First-principles data

[GGA-PBE] Ga9FeCa (No. 194): largest atomic spin magnetic moment = 0.000 Bohr magnetons
[GGA-PBEsol] CrLi2F6 (No. 136): largest atomic spin magnetic moment = 1.917 Bohr magnetons
[PBEsol+U] Cr2O3 (No. 167): largest atomic spin magnetic moment = 2.927 Bohr magnetons; vs expt.: ordered moment = 2.76 μB (for Cr, extrapolated to 0 K)
[HSE06 hybrid DFT] CrPSe4, sheet, +1.5% biaxial strain in its plane: largest atomic spin magnetic moment = 3.141 Bohr magnetons
[GGA-PBEsol] K2MnF4 (I4/mmm), -0.75% uniaxial strain along [110]: largest atomic spin magnetic moment = 4.376 Bohr magnetons, strain energy Es = 0.177 meV per atom, σ (uniaxial, tension positive) = -0.324 GPa; vs expt.: unstrained K2MnF4 (K2NiF4 type, I4/mmm): ordered moment = 4.54 μB (single crystal, for Mn, 4.2 K, neutron scattering)
[GGA-PBE] Mg6CdFeO8 (P4/mmm), +1% biaxial strain in the (001) plane, other dimensions held: largest atomic spin magnetic moment = 3.559 Bohr magnetons, strain energy Es = 1.456 meV per atom, average in-plane stress (tensile positive) = 2.840 GPa
[PBE+U] SnMn6Gd12 (No. 204): largest atomic spin magnetic moment = 7.090 Bohr magnetons
[r²SCANh] NiO (R-3m): largest atomic spin magnetic moment = 1.625 Bohr magnetons; vs expt.: ordered moment = 2 μB (rhombohedral, for Ni, neutron diffraction)
[LDA+U] FeNa2O4 (No. 63), (001)-layered antiferromagnetic order: largest atomic spin magnetic moment = 1.323 Bohr magnetons
[GGA-PBE] Ga9Cr3C5 (No. 38): largest atomic spin magnetic moment = 1.740 Bohr magnetons
[r2SCAN meta-GGA] FeTl2O2 (No. 72): largest atomic spin magnetic moment = 3.610 Bohr magnetons
[PBE+U] LiMnF3 (P6322) (remark: not the ground state): largest atomic spin magnetic moment = 4.588 Bohr magnetons
[GGA-PBE] CrVO3 (R32), -2% biaxial strain in the (0001) plane: largest atomic spin magnetic moment = 2.459 Bohr magnetons, strain energy Es = 6.092 meV per atom, average in-plane stress (tensile positive) = -4.714 GPa
[r2SCAN meta-GGA] Ni2InRbF10 (No. 51): largest atomic spin magnetic moment = 2.120 Bohr magnetons
[GGA-PBE] MnY2Se4 (No. 156), at 1.5 GPa: largest atomic spin magnetic moment = 4.128 Bohr magnetons
[HSE06 hybrid DFT] Sn2CdCuO4 (No. 38): largest atomic spin magnetic moment = 0.690 Bohr magnetons